Simulation summary

compound	symmetry	case	functional	result
NaSbS2	-	(001) film, about 11 Å thick, with Ag for the outermost Na	r²SCAN	E_vac − E_CBM 4.66 eV
Al2B3N5	I-4m2	Ga replacing B (Ga_B) (site 2 of 2), 6.67% Ga	HSE06	a-axis length 2.761 angstrom; unit cell dimension c 20.17 angstrom; mean dopant–neighbour distance over the 4 closest atoms 1.889 angstrom; relative change in volume per atom 2.692 %